DFT results

| compound | space group | system | functional | remark | result |
|---|---|---|---|---|---|
| Zr5Pb3 | P63/mcm | - | r2SCAN+SOC | - | density of states within about 0.4 eV of the Fermi level 0.649 states/eV per atom |
| BaZnGa | Pnma | - | DFT (r2SCAN) | - | density of states within about 0.4 eV of the Fermi level 0.642 states/eV per atom |
| TaSiTe | P4/nmm | neutral silicon vacancy (VSi), supercell of 24 atoms | DFT (r2SCAN) | - | density of states within about 0.4 eV of the Fermi level 0.483 states/eV per atom |
| Sc6O5 | C2/m | - | hybrid DFT (HSE06) | - | density of states within about 0.4 eV of the Fermi level 0.384 states/eV per atom |
| Y2Cu2Te | P-6m2 | cobalt substitutional on copper (CoCu) (site 2 of 2), substitution level 1/12 | DFT (LDA) | - | density of states within about 0.4 eV of the Fermi level 0.642 states/eV per atom |
| Pd2MnTe4 | I41/amd | antimony substitutional on tellurium (SbTe), substitution level 1/16 | BEEF-vdW | - | density of states within about 0.4 eV of the Fermi level 0.644 states/eV per atom; spin polarisation near the Fermi level -13.18 %; net spin moment of the cell 10.55 μB; largest spin moment on one atom 3.139 μB |
| Sn5Ge3Te4 | Cm | - | r2SCAN+rVV10 | - | density of states within about 0.4 eV of the Fermi level 0.171 states/eV per atom; shear modulus (Hill average) 15.19 GPa; Young's modulus (Hill average) 39.49 GPa; highest zone-centre vibration of the computed cell 226.8 cm⁻¹; energy of mixing from Sn2Te and Ge2Te in the Cmcm structure 59.60 meV/atom; Poisson's ratio (Hill average) 0.300 |
| TiPt8 | I4/mmm | lutetium substitutional on platinum (LuPt) (next to 10 Pt and 2 Ti), substitution level 1/24 | MS-PBEl | - | density of states within about 0.4 eV of the Fermi level 0.705 states/eV per atom |
| Ru3CuAl6 | Amm2 | neutral aluminum vacancy (VAl) (site 3 of 6), supercell of 30 atoms | DFT (r2SCAN) | - | density of states within about 0.4 eV of the Fermi level 0.347 states/eV per atom |
| Ba3Ta2TiO9 | P-3m1 | neutral titanium antisite on the tantalum site (TiTa), supercell of 45 atoms | TASK | - | density of states within about 0.4 eV of the Fermi level 0.253 states/eV per atom |
| CaAuZn3 | C2/c | - | DFT (r2SCAN) | - | density of states within about 0.4 eV of the Fermi level 0.421 states/eV per atom |
| Zr2MoAu | P4/mmm | neutral molybdenum antisite on the zirconium site (MoZr), supercell of 32 atoms | DFT (r2SCAN) | - | density of states within about 0.4 eV of the Fermi level 0.753 states/eV per atom |
| WMo3C4 | Pmn21 | - | DFT-PBEsol | - | density of states within about 0.4 eV of the Fermi level 0.213 states/eV per atom; shear modulus (Hill average) 270.7 GPa; Young's modulus (Hill average) 656.9 GPa; Poisson's ratio (Hill average) 0.213; longitudinal speed of sound in a polycrystal 8.377 km/s; transverse speed of sound in a polycrystal 5.057 km/s |
| La4SnSbSe2 | P2/m | neutral Sb-on-Se antisite (site 2 of 2), 32-atom cell | HSEsol | - | density of states within about 0.4 eV of the Fermi level 0.241 states/eV per atom |
| Zr5MnSb3 | P63/mcm | W substituting for Zr (8-fold site), 1 in 20 | DFT-PBEsol | - | density of states within about 0.4 eV of the Fermi level 0.773 states/eV per atom |
| Sc9ZrAl2 | P4/mmm | In substituting for Al, 1 in 4 | hybrid DFT (HSE06) | - | density of states within about 0.4 eV of the Fermi level 0.936 states/eV per atom |
| CaRuBN | P4/nmm | iridium substitutional on ruthenium (IrRu), 12.5% Ir doping | hybrid DFT (HSE06) | - | density of states within about 0.4 eV of the Fermi level 0.357 states/eV per atom |
| Zr2NiAsP | P63/mmc | neutral nickel antisite on the zirconium site (NiZr), supercell of 30 atoms | r2SCAN+rVV10 | - | density of states within about 0.4 eV of the Fermi level 0.365 states/eV per atom |
| ZrCuGeAs | P4/nmm | zinc substitutional on copper (ZnCu), substitution level 1/8 | hybrid DFT (HSE06) | - | density of states within about 0.4 eV of the Fermi level 0.185 states/eV per atom |
| Hf4FeCu3 | Pmmm | - | MS1 | - | density of states within about 0.4 eV of the Fermi level 0.800 states/eV per atom |
| Ca2Zn2In | P4/mbm | neutral O interstitial, 30-atom cell | hybrid DFT (HSE06) | - | density of states within about 0.4 eV of the Fermi level 0.421 states/eV per atom |
| CuO | P42/mmc | palladium substitutional on copper (PdCu), 5% Pd doping | hybrid DFT (HSE06) | - | density of states within about 0.4 eV of the Fermi level 0.368 states/eV per atom |
| RbMnSe2 | I-4m2 | - | DFT (LDA) | - | density of states within about 0.4 eV of the Fermi level 0.455 states/eV per atom; spin polarisation near the Fermi level 98.37 %; largest spin moment on one atom 4.053 μB |
| YW4Cu3O12 | Im-3 | - | HSE03 | - | density of states within about 0.4 eV of the Fermi level 0.357 states/eV per atom |
| MgLa2Sn9 | P4/mmm | arsenic substitutional on tin (AsSn) (site 3 of 4), substitution level 1/18 | DFT (r2SCAN) | - | density of states within about 0.4 eV of the Fermi level 0.489 states/eV per atom |
| Ti6CuTe2 | P-62m | - | hybrid DFT (HSE06) | - | density of states within about 0.4 eV of the Fermi level 0.440 states/eV per atom |
| Pd3Te2 | Cmcm | cadmium substitutional on palladium (CdPd) (9-fold site), 5.56% Cd doping | r2SCAN+SOC | - | density of states within about 0.4 eV of the Fermi level 0.502 states/eV per atom |
| SrZr2Pt2 | I4/mmm | - | hybrid DFT (HSE06) | - | density of states within about 0.4 eV of the Fermi level 0.450 states/eV per atom |
| V3W5 | P4/mmm | - | DFT (r2SCAN) | - | density of states within about 0.4 eV of the Fermi level 0.592 states/eV per atom |
| Y4Au3Al | Pmm2 | neutral yttrium vacancy (VY) (next to 4 Al and 3 Au), supercell of 32 atoms | r2SCAN+SOC | - | density of states within about 0.4 eV of the Fermi level 0.709 states/eV per atom |
| NaCl-type ScSe | - | - | r2SCAN+SOC | - | density of states within about 0.4 eV of the Fermi level 0.632 states/eV per atom |
| V3PtN | Pm-3m | H substituting for N, 1 in 7 | HISS | doubtful: the cells may differ in a second way, such as a distortion that only some of them made, so their differences needn't come from the stated change | density of states within about 0.4 eV of the Fermi level 0.384 states/eV per atom |